DFT results

Formula; Space group; Theory; Average distance from the Ni site to its 10 nearest neighbors [angstrom]
Ni4GeSi3; Pm; DFT-PBEsol; 2.486